formula	symmetry	theory	E_form [eV per atom]	experiment
Mg2Nb11Ga39O4	Cmmm	DFT (r2SCAN)	-0.5	-
TiIrBe2	Fm-3m	DFT (r2SCAN)	-0.6	-
Cs3Pd4Sn2	P-6	r²SCAN+rVV10	-0.2	-
NiAl2Se	R-3m	DFT (r2SCAN)	-0.6	-
Ba2V2Te2O11	P21/m	DFT (r2SCAN)	-2.3	-
Mo4AgB4Sb	I-42m	DFT (r2SCAN)	-0.3	-
Bi2Se2S	R-3m	rev-vdW-DF2	-0.4	-
ThPt3	P63/mmc	DFT (r2SCAN)	-1.2	-
CsB4O6	R-3c	DFT (r2SCAN)	-2.4	-
La2IrBr2	P-3m1	DFT (r2SCAN)	-1.6	-
KZr4O2N3	R-3m	DFT (r2SCAN)	-2.3	-
SrPt5Si	P4/mmm	DFT (r2SCAN)	-0.6	-
SiC	P63mc	hybrid DFT (HSE06)	-0.3	SiC (cubic, beta, F-43m): formation enthalpy = -0.338 eV/atom (298.15 K)
Tl2ZnO2	Ibam	DFT (r2SCAN)	-0.9	-
Li3Ni2SbO6	Fddd	r²SCAN+U	-1.8	-
Ca6Ni16Ge7	Fm-3m	DFT (r2SCAN)	-0.4	-
Na2Li4SbAs	I41/amd	hybrid DFT (HSE06)	-0.7	-
Zr5C4N	R-3m	DFT (r2SCAN)	-1.2	-
MgIr	Pm-3m	r²SCAN+rVV10	-0.3	-
Ni6Mo2Sb2O17	P-1	r²SCAN+U+rVV10	-1.5	-
Ca27RuC26Se9	P3m1	B3LYP	-0.8	-
SrMnO4	P21/c	DFT (r2SCAN)	-2.2	-
aluminium oxide hydroxide	Cm	DFT (r2SCAN)	-2.5	Al2O3(H2O) (amorphous): formation enthalpy = -2009 kJ/mol (298.15 K)
CaSn3O7	Cc	HSEsol	-2.0	-
V4SiO6	Pnma	r²SCAN+U	-2.3	-
AgCd2AlTe4	I-4	HSE06+D3	-0.4	-
Ca11Al14O32	C2	DFT (r2SCAN)	-3.3	-
LiFeIr3Al	P3m1	DFT (r2SCAN)	-0.5	-
Mg9HgAl4Se16	C2	DFT (r2SCAN)	-1.2	-
Cu3O4	C2/m	DFT (r2SCAN)	-0.6	-
Li5AlTe4	P21/m	DFT (r2SCAN)	-1.0	-
dialuminum tritelluride	P31	hybrid DFT (HSE06)	-0.6	Al2Te3 (phase not stated): formation enthalpy = -78 kcal/mol, or -0.676 eV/atom (298 K, combustion microbomb calorimetry)